First-principles data

compound & symmetry & system & method & formation energy [eV/atom] & expt. \\
\hline
orthorhombic Pb₂HfTiO₆ & Pmm2 & - & hybrid DFT (HSE06) & -2.46 & - \\
fct CoPt & - & - & DFT (r2SCAN) & -0.14 & - \\
LuThPd2 & Amm2 & - & DFT (r2SCAN) & -0.87 & - \\
RbGeCl3 & P21/m & - & r2SCAN+rVV10 & -1.56 & - \\
Rb4BiBr3 & I41/acd & - & r2SCAN+rVV10 & -1.58 & - \\
trigonal Hf₂Ta₃C₃Br & P3̄m1 & - & r2SCAN+rVV10 & -0.93 & - \\
Mn2PSe & C2 & - & r2SCAN+rVV10 & -0.49 & - \\
trigonal In₂ZrBr₆ & P3̄1c & no spin & r2SCAN+rVV10 & -1.19 & - \\
triclinic Lu₄Sn₃O₁₂ & P1̄ & - & DFT (r2SCAN) & -2.92 & - \\
hexagonal Y₂TlN & P6₃/mmc & - & DFT (r2SCAN) & -1.16 & - \\
cubic potassium hexachloromolybdate(IV) & Fm3̄m & - & r2SCAN+U & -1.65 & formation enthalpy -1475 kJ/mol, or -1.699 eV/atom (single crystal, 298 K) \\
rhombohedral Ir₃S₈ & R3̄ & - & DFT (r2SCAN) & -0.44 & - \\
hexagonal V₅P₃N & P6₃/mcm & - & DFT (r2SCAN) & -0.93 & - \\
tetragonal RhCuAl & P4mm & - & DFT (r2SCAN) & -0.70 & - \\
VSiN2 & R-3m & no spin & DFT (r2SCAN) & -0.78 & - \\
cubic tetraiodogermane & I4̄3m & - & r2SCAN+rVV10 & -0.25 & GeI4 (Pa-3): formation enthalpy -141.8 kJ/mol (298 K) \\
rhombohedral GdBiTe₃ & R3m & - & DFT (r2SCAN) & -0.93 & - \\
hexagonal SmFe₂Co₃ & P6/mmm & - & DFT (r2SCAN) & -0.11 & - \\
La6Lu3Ir & P63/mmc & - & DFT (r2SCAN) & -0.20 & - \\
CaTa2S4 & Pnnm & - & DFT (r2SCAN) & -1.58 & - \\
NaSrFeF6 & P212121 & - & DFT (r2SCAN) & -3.27 & - \\
cubic Tl₂MnF₆ & F4̄3m & - & r2SCAN+U & -2.32 & - \\
tetragonal La₆Co₁₃In & I4/mcm & - & DFT (r2SCAN) & -0.09 & - \\
Ba2ScO3F & I4mm & - & DFT (r2SCAN) & -3.54 & - \\
TlTaO4 & Pnc2 & - & hybrid DFT (HSE06) & -1.95 & - \\
hexagonal Sc₃Co₂Al₄ & P6̄ & - & DFT (r2SCAN) & -0.49 & - \\
triclinic NaHP₂O₆ & P1 & - & hybrid DFT (HSE06) & -2.07 & - \\
tetragonal Ti₂VSb & P4₂/mmc & - & DFT (r2SCAN) & -0.38 & - \\
orthorhombic Ru₈B₇P & Pmm2 & - & DFT (r2SCAN) & -0.35 & - \\
tetragonal RbNaIn₂Te₄ & P4/mcc & - & r2SCAN+rVV10 & -0.81 & - \\
monoclinic Rh₇Ga₃ & C2/m & - & DFT (PBE) & -0.37 & - \\
rhombohedral Mg₃VO₄ & R3̄m & - & DFT (r2SCAN) & -2.79 & - \\